Task: estimate the r²SCAN result for Br trapped at a vacancy of Si in NiSi (Pnma) (Br next to 6 Ni and 2 Si).
Answer: lowest of the three local vibrational mode energies of Br (host atoms fixed) 19 meV, ħω_2 of Br in the frozen host (ω_1 ≤ ω_2 ≤ ω_3) 21 meV and energy of the highest of the three local vibrational modes of Br in a frozen host lattice 23 meV

Q: What does transition-state theory on PBEsol give for an isolated Mn adatom on Rh(110) (remark: the same calculation in r2SCAN+rVV10 missed its lab check on barriers; the prefactor is assumed, and may be tenfold off)?
A: The exchange frequency per pathway with a surface atom at 25 °C is 0.18 s⁻¹, the exchange frequency per pathway with a surface atom at 100 °C is 79 s⁻¹, the exchange frequency per pathway with a surface atom at 250 °C is 80000 s⁻¹ and the exchange frequency per pathway with a surface atom at 400 °C is 3.7e+06 s⁻¹.

Task: estimate the PBEsol result for Cu substituting for Al at the coincidence interface of RuAl(110) with Ti(0001) (one solute atom per 1.26 nm², matched at 10:18 surface cells, rotated by 5.3°, Ti strained by -2.2% and -4.2%) (remark: not checked against measurements; an idealized interface, with no sites tried inside the Ti; a lower structure may exist; a lower, rearranged form isn't counted).
Answer: E_seg at the most stable segregation site, relative to a substitutional site in bulk RuAl (negative if bound) -0.58 eV

Q: What does LAK on r²SCAN geometries give for a Ga atom (with a share of the trapped electrons; neighbours O at 1.88, 1.95 and 1.97 Å; nearest metal Ga at 2.41 Å; 2.88 Å from the defect) at interstitial H (charge -1; as a hydroxyl; nearest metals Ga at 2.5 Å, Zn at 2.5 Å, Ga at 2.6 Å, Ga at 2.7 Å and Ga at 2.9 Å) in amorphous Ga-Zn oxide (Ga:Zn = 5:1) (remark: such values missed their lab check; a learned potential made the glass; metals trap two of the electrons)?
A: The NQCC C_Q for Ga-71 is -27.5 MHz and the quadrupole asymmetry parameter η is 0.49.

Task: estimate the optB86b-vdW result for a bilayer of BiTeI (I-Bi-Te from the bottom) on BiTeI (Te-Bi-I from the bottom) in AbC AcB stacking (sites lettered from the bottom, anions in capitals) (remark: not checked against measurements).
Answer: valence band maximum with respect to the top-surface vacuum level -5.643 eV and CBM energy referenced to the top-surface vacuum level -4.200 eV

Q: What does r²SCAN+rVV10 give for Ca single atom + 2 V_S (adjacent, both top layer) in free-standing 1H-WS₂ monolayer (remark: not checked against measurements)?
A: The permeation barrier through the sheet from the upper side, relative to the adsorption site where the atom lands is 7.11 eV and the penetration barrier from below, relative to the landing site is 7.36 eV.

Q: What does r²SCAN+rVV10 give for the etch step (*GeH)(*Si)2Si(OH) + H2O(g) → (*Si)2Si(OH)2 + *GeH2 (H2O breaking the Si-Ge dimer bond) on Si₀.₅Ge₀.₅(100) terminated by Si(OH)–Ge(H) dimers, on alternate sides of the row (Si site with starting neighbours O 1.66 Å, Si 2.35 Å, Si 2.37 Å, Ge 2.47 Å, cell area 1.22 nm²) (remark: this method missed its lab check on barriers; one random arrangement of the alloy)?
A: The energy barrier from the adsorbed state is 1.30 eV, the E_TS − E_separated reactants is 0.66 eV and the energy barrier for the back reaction is 1.74 eV.

Task: estimate the HSE06 on r²SCAN geometries result for a Zn atom (bonded to 4 O; 2.36 Å from the defect) at interstitial H (charge -1; as a hydroxyl; nearest metals Zn at 2.4 Å, Ga at 2.4 Å, Ga at 2.4 Å, Ga at 2.5 Å and Ga at 2.7 Å) in amorphous indium gallium zinc oxide with an atomic ratio of In:Ga:Zn = 1:4:1 (remark: such values missed their lab check; a learned potential made the glass; metals trap two of the electrons, and in HSE06 such forms are almost never as stable as charge +1; includes a lasting rearrangement of the glass).
Answer: ⁶⁷Zn quadrupole coupling C_Q (eQV_zz/h) 21.7 MHz

Q: What does PBEsol on HSE06 geometries give for a complex of hafnium-site aluminum and oxygen-site fluorine in HfZrO₄ (Pc, No. 7) (polar orthorhombic phase, Hf and Zr in alternate (001) planes, charge +1, spin 1/2, on the O site with 2 Hf and 1 Zr at a mean 2.11 Å, about C1 symmetry, nucleus: F with 1 Hf at 2.08 Å and 1 Zr at 2.21 Å, part of the defect, 2.61 Å from the atom with the most spin) (remark: a lower, rearranged state exists; in a test radical the isotropic part was over 25% off the all-electron value)?
A: The isotropic part of the fluorine-19 hyperfine coupling is -5.02 MHz and the anisotropic ¹⁹F hyperfine constant b (A∥ = a + 2b) is 13.3 MHz.

Task: estimate the RPBE on r²SCAN geometries result for cadmium diffusion via vacancies in RhSi (Pnma, No. 62) (substitutional on the Si site, paired with a Si vacancy, b < a < c setting) (remark: not checked against measurements; activation energies built on it missed their lab check).
Answer: energy barrier for migration parallel to [010] 1.11 eV, upper bound on the 3D migration barrier 2.16 eV and highest transition-state energy among the impurity hops, referenced to the ground-state impurity–vacancy complex 0.39 eV

Task: estimate the harmonic transition-state theory on rev-vdW-DF2 result for the reaction SiF* + H* → HF* + Si* on Si-terminated ZrSi2(021) (axes c < a < b) (remark: this method missed its lab check on barriers).
Answer: log₁₀(k_1/s⁻¹), forward step, per site with θ = 1 for each adsorbed reactant, T = 200 °C -11.2, log₁₀(k_1/s⁻¹), forward step, per site with θ = 1 for each adsorbed reactant, T = 300 °C -7.0, log₁₀(k_1/s⁻¹), forward step, per site with θ = 1 for each adsorbed reactant, T = 400 °C -4.0 and log10(k_rev/s⁻¹) at 300 °C, per site at unit coverages 7.0

Task: estimate the LAK on r²SCAN geometries result for an O atom (bonded to 2 In and 1 Ga; to 3 In and 1 Ga without the defect; 3.86 Å from the defect) at an O vacancy (charge 0; the missing O was bonded to 4 In; nearest metals In at 1.5 Å, In at 1.9 Å, In at 2.4 Å, In at 2.6 Å and In at 3.7 Å) in amorphous In-Ga-Zn oxide (In:Ga:Zn = 10:1:1) (remark: such values missed their lab check; a learned potential made the glass; includes a lasting rearrangement of the glass).
Answer: NQCC C_Q for ¹⁷O 4.83 MHz